Computed values

| Compound | Space group | System | Theory | Remark | Result |
|---|---|---|---|---|---|
| SrPd2Si2(100) surface | I4/mmm | film 10.7 angstroms in thickness | HSEsol | - | DOS within ~0.2 eV of E_F 0.410 states/eV per atom |
| Rh8Ni(110) surface | I4/mmm | film 11.3 angstroms in thickness | HSE | - | DOS within ~0.2 eV of E_F 0.979 states/eV per atom |
| NiSbTe(001) surface | P213 | film 9.4 angstroms in thickness | HSE | - | DOS within ~0.2 eV of E_F 0.350 states/eV per atom |
| MoRh3Zn2(101) surface | P4/mmm | film 8.2 angstroms in thickness | GGA-PBEsol | - | DOS within ~0.2 eV of E_F 0.780 states/eV per atom |
| ZrVSb | - | thin film exposing the (100) face, thickness t ≈ 8 Å (ordered-cell indices) | GGA-PBEsol | - | DOS within ~0.2 eV of E_F 0.770 states/eV per atom |
| MoCu(110) surface | P4/mmm | film 3.6 angstroms in thickness | GGA-PBEsol | - | DOS within ~0.2 eV of E_F 0.658 states/eV per atom |
| Ni8Te(001) surface | I4/mmm | film 7.2 angstroms in thickness | LDA | - | DOS within ~0.2 eV of E_F 1.625 states/eV per atom; spin polarization near the Fermi level -57.55 %; largest local spin magnetic moment μ_spin 0.437 Bohr magnetons |
| Co2WSi2 | I4/mmm | - | r2SCAN+rVV10 | - | DOS within ~0.2 eV of E_F 0.653 states/eV per atom |
| CaPtGe | Imm2 | (100) surface, 6.5 Å film | SCAN+rVV10 | - | DOS within ~0.2 eV of E_F 0.435 states/eV per atom |
| TmCo2Ge2(100) surface | I4/mmm | film 3.9 angstroms in thickness | LDA+U | doubtful | DOS within ~0.2 eV of E_F 1.196 states/eV per atom |
| Nb2Ir2In(100) surface | P4/mbm | film 11.5 angstroms in thickness | r²SCAN | - | DOS within ~0.2 eV of E_F 0.727 states/eV per atom |
| CaPd2GaGe(100) surface | P4/nmm | film 8.3 angstroms in thickness | vdW-DF-cx | - | DOS within ~0.2 eV of E_F 0.536 states/eV per atom |
| Mg5Zn4 | I4/mmm | (100) surface, 13.1 Å film | r2SCAN+D3(BJ)-ATM | - | DOS within ~0.2 eV of E_F 0.381 states/eV per atom |
| LaPtAl(001) surface | Pnma | film 3.9 angstroms in thickness | GGA-PBEsol | - | DOS within ~0.2 eV of E_F 0.808 states/eV per atom |
| Mo2C | Pnnm | - | HISS+SOC | - | DOS within ~0.2 eV of E_F 0.435 states/eV per atom |
| Ti3Mo5(010) surface | C2/m | film 11.2 angstroms in thickness | vdW-DF3-opt1 | - | DOS within ~0.2 eV of E_F 1.117 states/eV per atom |